First-principles data

MACE-MPA-0 (machine-learned potential) run on OSe5Ti6 (P-62m) (remark: doubtful: the cell and its end members may not have kept one structure) finished: energy of mixing from TiO and TiSe in the P-6m2 structure = 143.3 meV/atom